Calculated properties

| crystal | space group | case | method | remark | result |
|---|---|---|---|---|---|
| GeBiInTe₄ | R3m, rhombohedral | nanosheet, 2 layers thick | rVV10 | doubtful | E_vac − E_CBM 4.7 eV |
| Cu2AlGaO4 | P-3m1 | (11-20) surface, 5.9 Å film | r²SCAN+D3(BJ)-ATM | - | E_vac − E_CBM 3.5 eV |
| ordered Mg₀.₂₅Cd₀.₂₅Zn₀.₅O | Amm2, orthorhombic | - | PBE | - | theoretical electronic band gap 0.8 eV |
| ordered Sc₀.₅In₀.₅N | P4/mmm, tetragonal | (110) surface, 9.2 Å thin film | LDA | - | work function φ 4.3 eV |